compound	symmetry	theory	remark	result
IrSb3 (301) surface	Im-3, #204	r2SCAN+rVV10	may be polar	surface energy 1.36 J/m²
BaIn2Pt (112) surface	Cmcm, #63	DFT-r2SCAN	-	work function 3.24 eV